[DFT-r2SCAN] La₃Mg₂In₄ intermetallic (space group C2/m): resistivity–mean free path product along the worst axis = 54.2 ×10⁻¹⁶ Ω m²
[DFT-r2SCAN] yttrium nickel rhodium phosphide Y₂NiRh₄P₃ (space group P4̄m2): resistivity–mean free path product along the worst axis = 31.4 ×10⁻¹⁶ Ω m², spin polarisation of the current = 27 %
[DFT-r2SCAN] Sr4Pt3Zn (space group Pmm2): resistivity–mean free path product along the worst axis = 78.8 ×10⁻¹⁶ Ω m²
[DFT-r2SCAN] YCo₂In₅ intermetallic (space group Immm): resistivity–mean free path product along the worst axis = 31.4 ×10⁻¹⁶ Ω m²
[DFT-r2SCAN] Sc₅TiIn₂ intermetallic (space group Amm2): resistivity–mean free path product along the worst axis = 44.7 ×10⁻¹⁶ Ω m², spin polarisation of the current = -15 %
[DFT-r2SCAN] calcium zinc indium germanide Ca₃ZnIn₃Ge₂ (space group P6̄2m): resistivity–mean free path product along the worst axis = 27.5 ×10⁻¹⁶ Ω m²
[DFT-r2SCAN] calcium platinum aluminum germanide CaPtAl₄Ge₂ (space group R3̄m): resistivity–mean free path product along the worst axis = 35.8 ×10⁻¹⁶ Ω m²
[DFT-r2SCAN] Sc2Zr3Sn4 (space group P21/c): resistivity–mean free path product along the worst axis = 39.8 ×10⁻¹⁶ Ω m²